DFT results

* Cs2AsH in Cmcm: r2SCAN+rVV10 VB1–VB2 splitting 0.00 eV
* Ag$_{5}$SrTe$_{4}$ in Immm: r2SCAN+rVV10 (remark: metallic, and in good metals electrons carry most of the heat) B/G ratio 5.56, longitudinal sound velocity 2.82 km/s, shear sound velocity 1.07 km/s, Debye sound velocity v$_{D}$ 1.22 km/s, Debye characteristic temperature 120 K, minimum lattice thermal conductivity 0.30 W/(m·K)
* K$_{3}$LaSc$_{2}$Te$_{6}$ in C2/m: r2SCAN+rVV10 energy above hull (E$_{hull}$) 18 meV atom⁻¹, cohesive energy E$_{c}$ 4.09 eV/atom, calculated density 4.50 g/cm^3, formation energy with SOC -1.546 eV/atom
* La$_{2}$NiPb$_{3}$Pt$_{2}$Yb in Amm2: r2SCAN meta-GGA DOS at E$_{F}$ 0.78 per eV per atom
* B$_{3}$O$_{5}$Tl in C2/c: r2SCAN meta-GGA B–O nearest-neighbor distance 1.36 Å, Tl–O nearest-neighbor distance 2.69 Å
* CaGa$_{2}$Ir$_{2}$ in I4/mmm: r2SCAN meta-GGA number of electrons in occupied 5d states per Ir atom 8.2, band center ε_5d − E$_{F}$ of occupied Ir states -2.92 eV, number of electrons in occupied 4s states per Ga atom 1.2, band center ε_4s − E$_{F}$ of occupied Ga states -7.07 eV, number of electrons in occupied 4p states per Ga atom 2.2, band center ε_4p − E$_{F}$ of occupied Ga states -3.89 eV
* Ag$_{7}$Pd$_{2}$Sr$_{3}$ in R-3m: r2SCAN meta-GGA partial DOS of Sr 4d states at E$_{F}$ per eV and Sr atom 0.67, partial DOS of Pd 4d states at E$_{F}$ per eV and Pd atom 0.16, partial DOS of Ag 4d states at E$_{F}$ per eV and Ag atom 0.064
* B$_{2}$HfMg$_{2}$Rh$_{5}$ in P4/mbm: r2SCAN meta-GGA number of electrons in occupied 5d states per Hf atom 2.9, band center ε_5d − E$_{F}$ of occupied Hf states -3.04 eV, number of electrons in occupied 4d states per Rh atom 8.4, band center ε_4d − E$_{F}$ of occupied Rh states -2.97 eV, number of electrons in occupied 2p states per B atom 2.5, band center ε_2p − E$_{F}$ of occupied B states -4.56 eV